We ran RPBE ΔSCF on r2SCAN+rVV10 geometries on a C atom (in C8H24N4Ta; bonded to 3 H and N; one of 8 alike) of reacted Ta(NMe2)5 (split into C8H24N4Ta (on Mo and O) and C2H6N (on Mo)) on Mo(110), with half a layer of O in threefold hollows (2×1) (coverage 0.89 per nm²) (remark: its lab check passed, but had no case like this; other products may be lower) and found that its binding energy of the C 1s photoemission line (zero at the Fermi level, calibrated using one measured line) is 285.43 eV.

We ran PBEsol ΔSCF on r2SCAN+rVV10 geometries on a C atom (in C14H17Ru; bonded to 3 C and Ru; C-C 1.43 to 1.50 Å, C-Ru 2.17 Å) of the adsorbed product of the step Ru(EtCp)2 → C14H17Ru* + H* (Ru(EtCp)2 dissociates at a C-H bond of an ethyl's CH3) on Ru(0001) (clean surface) (at a coverage of 0.99/nm²) (remark: its lab check passed, but had no case like this; the product may have lower forms; the hole is probably overscreened in this small cell; a charge-transfer final state, so the main line may lie higher) and found that its binding energy of the C 1s photoemission line (zero at the Fermi level, calibrated using one measured line) is 285.50 eV.

When a C atom (in a molecule with no bond to the surface; bonded to H and 2 C; one of 5 alike) of intact adsorbed benzaldehyde on CH3-terminated amorphous SiO2 (4.1 Si-CH3 nm⁻²) (at a coverage of 0.69/nm²) is calculated with r2SCAN ΔSCF on r2SCAN+rVV10 geometries (remark: its lab check passed, but had no case like this; one small patch, and a learned potential made the glass; at best metastable, as a reacted form is lower), the C 1s core-level binding energy (CLBE, from the surface's pre-adsorption vacuum level, aligned to one measured peak) is 289.67 eV.

When a C atom (bonded to H, 2 C and Mg; one of 7 alike) of intact adsorbed MgCp2 on NH2- and H-passivated Si(100)-2×1 (one of each per dimer, NH2 lining one side of the row and H the other) (at a coverage of 0.85/nm²) is calculated with PBEsol ΔSCF on r2SCAN+rVV10 geometries (remark: its lab check passed, but had no case like this; partly dissociated, with a bond stretched by over 18%), the C 1s core-level binding energy (CLBE, from the surface's pre-adsorption vacuum level, aligned to one measured peak) is 287.72 eV.

When a C atom (in CO; bonded to O, and to Cu of the surface) of reacted Cr(CO)6 (split into C5CrO5 (on Cu) and CO (on Cu)) on Cu(111) (clean surface) (at a coverage of 1.14/nm²) is calculated with PBEsol ΔSCF on r2SCAN+rVV10 geometries (remark: its lab check passed, but had no case like this; other products may be lower), the binding energy of the C 1s photoemission line (zero at the Fermi level, calibrated using one measured line) is 286.21 eV.

When a C atom (bonded to 3 H and N; one of 2 alike) of intact adsorbed SiMe3(NMe2) on hydroxylated m-HfO2(-111) with terminal and bridging OH coverages of 2.3 and 2.3 nm⁻² (at a coverage of 0.76/nm²) is calculated with r2SCAN ΔSCF on r2SCAN+rVV10 geometries (remark: its lab check passed, but had no case like this), the C 1s core-level binding energy (CLBE, from the surface's pre-adsorption vacuum level, aligned to one measured peak) is 290.48 eV.

When a C atom (in C5H5Mg; bonded to H, 2 C and Mg; one of 5 alike) of the adsorbed product of the step O-H* + MgCp2 → O-Mg(C5H5)* + CpH on hydroxylated α-Al2O3 (0001) facet with bridge-bonded OH at a surface concentration of 15.3/nm² (at a coverage of 0.73/nm²) is calculated with HSE06 ΔSCF on r2SCAN+rVV10 geometries (remark: its lab check passed, but had no case like this; the product may have lower forms), the C 1s core-level binding energy (CLBE, from the surface's pre-adsorption vacuum level, aligned to one measured peak) is 288.19 eV.

When a C atom (in C4H10AlO; bonded to 3 H and C; one of 2 alike) of reacted AlMe2(OiPr) (split into C4H10AlO (on Ni and Si) and CH3 (on Si)) on bare NiSi(010), in the setting Pnma, whose b is the shortest axis (coverage 0.44 per nm²) is calculated with RPBE ΔSCF on r2SCAN+rVV10 geometries (remark: its lab check passed, but had no case like this; the thin slab distorts; the surface is metastable, as it has a lower form; other products may be lower), the binding energy of the C 1s photoemission line (zero at the Fermi level, calibrated using one measured line) is 285.00 eV.